First-principles data

trigonal zinc diarsenide (P-3m1, #164), constrained to the HgAs2 lattice / HISS+SOC / computed band gap 0.00 eV; vs experiment: unstrained ZnAs2 (P21/c): band gap 0.9 eV (298 K)
orthorhombic SnInCd2Sr (Fmm2, #42) / PET-OMAD-S (machine-learned potential) / highest zone-centre vibration of the computed cell 181.2 cm⁻¹
zinc-blende gallium mononitride, under uniaxial strain of +2.25% in the [111] direction / HSE / computed smallest direct gap 2.817 eV; vs experiment: unstrained GaN (β, F-43m): band gap 3.23 eV (300 K, direct)
orthorhombic WHf2Si6 (C222, #21) / SevenNet-0 (machine-learned potential) (remark: without LO-TO splitting) / highest zone-center phonon 367 cm⁻¹